CaY5Ag6 (Cmmm)
functional: DFT-r2SCAN
mean atoms-in-molecules (AIM) charge on Ca: 1.33 e
mean atoms-in-molecules (AIM) charge on Y: 1.59 e
mean atoms-in-molecules (AIM) charge on Ag: -1.55 e

HfNbNi2Si4 (P4mm)
functional: DFT-r2SCAN
mean atoms-in-molecules (AIM) charge on Hf: 1.55 e
mean atoms-in-molecules (AIM) charge on Nb: 1.05 e
mean atoms-in-molecules (AIM) charge on Ni: -0.46 e
mean atoms-in-molecules (AIM) charge on Si: -0.42 e

LaPtCuGa2 (P4/nmm)
functional: DFT-r2SCAN
mean atoms-in-molecules (AIM) charge on La: 1.63 e
mean atoms-in-molecules (AIM) charge on Pt: -1.52 e
mean atoms-in-molecules (AIM) charge on Cu: -0.43 e
mean atoms-in-molecules (AIM) charge on Ga: 0.16 e

Ca3Zn6Ge5 (Pmmn)
functional: DFT-r2SCAN
mean atoms-in-molecules (AIM) charge on Ca: 1.39 e
mean atoms-in-molecules (AIM) charge on Zn: 0.04 e
mean atoms-in-molecules (AIM) charge on Ge: -0.88 e

Ta2CSeS (P3m1)
functional: r²SCAN+rVV10
mean atoms-in-molecules (AIM) charge on Ta: 1.86 e
mean atoms-in-molecules (AIM) charge on C: -2.04 e
mean atoms-in-molecules (AIM) charge on Se: -0.74 e
mean atoms-in-molecules (AIM) charge on S: -0.94 e

C4H10Cl2S2Zn (P21/c)
functional: r²SCAN+rVV10
mean atoms-in-molecules (AIM) charge on Zn: 1.06 e
mean atoms-in-molecules (AIM) charge on C: -0.13 e
mean atoms-in-molecules (AIM) charge on H: 0.08 e
mean atoms-in-molecules (AIM) charge on S: -0.02 e
mean atoms-in-molecules (AIM) charge on Cl: -0.68 e

Lu5Ir3 (P6_3/mcm)
functional: DFT-r2SCAN
mean atoms-in-molecules (AIM) charge on Lu: 1.47 e
mean atoms-in-molecules (AIM) charge on Ir: -2.45 e

C49 TiSi2
functional: DFT-r2SCAN
mean atoms-in-molecules (AIM) charge on Ti: 1.25 e
mean atoms-in-molecules (AIM) charge on Si: -0.63 e

Y5GeSe4 (I4/m)
functional: DFT-r2SCAN
mean atoms-in-molecules (AIM) charge on Y: 1.72 e
mean atoms-in-molecules (AIM) charge on Ge: -2.23 e
mean atoms-in-molecules (AIM) charge on Se: -1.60 e

Ca3Pd3Sn (Cmcm)
functional: DFT-r2SCAN
mean atoms-in-molecules (AIM) charge on Ca: 1.37 e
mean atoms-in-molecules (AIM) charge on Pd: -1.23 e
mean atoms-in-molecules (AIM) charge on Sn: -0.41 e

Pt5GaSb (P4/mmm)
functional: DFT-r2SCAN
mean atoms-in-molecules (AIM) charge on Pt: -0.39 e
mean atoms-in-molecules (AIM) charge on Ga: 1.03 e
mean atoms-in-molecules (AIM) charge on Sb: 0.91 e

Y2C electride (R-3m)
functional: r²SCAN+rVV10
mean atoms-in-molecules (AIM) charge on Y: 1.34 e
mean atoms-in-molecules (AIM) charge on C: -2.42 e

Gd2PuO6 (Immm)
functional: r²SCAN+U
mean atoms-in-molecules (AIM) charge on Gd: 2.19 e
mean atoms-in-molecules (AIM) charge on Pu: 2.70 e
mean atoms-in-molecules (AIM) charge on O: -1.18 e

Sc4CoPd2Ag (R-3m)
functional: DFT-r2SCAN
mean atoms-in-molecules (AIM) charge on Sc: 1.54 e
mean atoms-in-molecules (AIM) charge on Co: -1.35 e
mean atoms-in-molecules (AIM) charge on Pd: -1.81 e
mean atoms-in-molecules (AIM) charge on Ag: -1.22 e

VMnPd2 (P4/mmm)
functional: DFT-r2SCAN
mean atoms-in-molecules (AIM) charge on V: 1.04 e
mean atoms-in-molecules (AIM) charge on Mn: 0.63 e
mean atoms-in-molecules (AIM) charge on Pd: -0.83 e

NiRh6Pd (C2/m)
functional: DFT-r2SCAN
mean atoms-in-molecules (AIM) charge on Ni: 0.27 e
mean atoms-in-molecules (AIM) charge on Rh: -0.03 e
mean atoms-in-molecules (AIM) charge on Pd: -0.09 e

AgCuSbO4 (Imma)
functional: r²SCAN+U
mean atoms-in-molecules (AIM) charge on Ag: 0.68 e
mean atoms-in-molecules (AIM) charge on Cu: 1.19 e
mean atoms-in-molecules (AIM) charge on Sb: 2.98 e
mean atoms-in-molecules (AIM) charge on O: -1.21 e

C26H24Br2CoN4O8 (P-1)
functional: r²SCAN+rVV10
mean atoms-in-molecules (AIM) charge on N: -1.34 e
mean atoms-in-molecules (AIM) charge on H: 0.25 e
mean atoms-in-molecules (AIM) charge on Co: 1.43 e
mean atoms-in-molecules (AIM) charge on C: 0.31 e
mean atoms-in-molecules (AIM) charge on O: -1.26 e
mean atoms-in-molecules (AIM) charge on Br: -0.10 e

Y6PtSe5 (C2/m)
functional: DFT-r2SCAN
mean atoms-in-molecules (AIM) charge on Y: 1.76 e
mean atoms-in-molecules (AIM) charge on Pt: -2.82 e
mean atoms-in-molecules (AIM) charge on Se: -1.55 e

Nb4SiB (P4/mcc)
functional: DFT-r2SCAN
mean atoms-in-molecules (AIM) charge on Nb: 0.66 e
mean atoms-in-molecules (AIM) charge on Si: -1.19 e
mean atoms-in-molecules (AIM) charge on B: -1.47 e

Hf2GaSi (P2_1/m)
functional: DFT-r2SCAN
mean atoms-in-molecules (AIM) charge on Hf: 1.37 e
mean atoms-in-molecules (AIM) charge on Ga: -1.17 e
mean atoms-in-molecules (AIM) charge on Si: -1.57 e

K3GaF6 (P2_1/c)
functional: DFT-r2SCAN
mean atoms-in-molecules (AIM) charge on K: 0.90 e
mean atoms-in-molecules (AIM) charge on Ga: 2.19 e
mean atoms-in-molecules (AIM) charge on F: -0.81 e

KBa2IrO4 (I4/mmm)
functional: DFT-r2SCAN
mean atoms-in-molecules (AIM) charge on K: 0.79 e
mean atoms-in-molecules (AIM) charge on Ba: 1.55 e
mean atoms-in-molecules (AIM) charge on Ir: 1.07 e
mean atoms-in-molecules (AIM) charge on O: -1.24 e

YMoN3 (Cmcm)
functional: DFT-r2SCAN
mean atoms-in-molecules (AIM) charge on Y: 2.14 e
mean atoms-in-molecules (AIM) charge on Mo: 2.22 e
mean atoms-in-molecules (AIM) charge on N: -1.45 e

tetragonal SnP
functional: DFT-r2SCAN
mean atoms-in-molecules (AIM) charge on Sn: 0.90 e
mean atoms-in-molecules (AIM) charge on P: -0.90 e

CrPt2Zn (I4/mmm)
functional: DFT-r2SCAN
mean atoms-in-molecules (AIM) charge on Cr: 1.08 e
mean atoms-in-molecules (AIM) charge on Pt: -0.81 e
mean atoms-in-molecules (AIM) charge on Zn: 0.55 e

ZnNiTiO4 (Imma)
functional: r²SCAN+U
mean atoms-in-molecules (AIM) charge on Zn: 1.36 e
mean atoms-in-molecules (AIM) charge on Ni: 1.32 e
mean atoms-in-molecules (AIM) charge on Ti: 2.38 e
mean atoms-in-molecules (AIM) charge on O: -1.26 e

NpS (Fm-3m)
functional: DFT-r2SCAN
mean atoms-in-molecules (AIM) charge on Np: 1.54 e
mean atoms-in-molecules (AIM) charge on S: -1.54 e

ZrGa2Al6 (C2/m)
functional: DFT-r2SCAN
mean atoms-in-molecules (AIM) charge on Zr: 1.03 e
mean atoms-in-molecules (AIM) charge on Ga: -0.87 e
mean atoms-in-molecules (AIM) charge on Al: 0.12 e

BaCaPd10 (Pmmm)
functional: DFT-r2SCAN
mean atoms-in-molecules (AIM) charge on Ba: 1.30 e
mean atoms-in-molecules (AIM) charge on Ca: 1.48 e
mean atoms-in-molecules (AIM) charge on Pd: -0.28 e

InSnMoO6 (P42nm)
functional: r²SCAN+U
mean atoms-in-molecules (AIM) charge on In: 2.03 e
mean atoms-in-molecules (AIM) charge on Sn: 2.60 e
mean atoms-in-molecules (AIM) charge on Mo: 2.73 e
mean atoms-in-molecules (AIM) charge on O: -1.23 e

LaIn6Sn (Cmmm)
functional: DFT-r2SCAN
mean atoms-in-molecules (AIM) charge on La: 1.26 e
mean atoms-in-molecules (AIM) charge on In: -0.15 e
mean atoms-in-molecules (AIM) charge on Sn: -0.39 e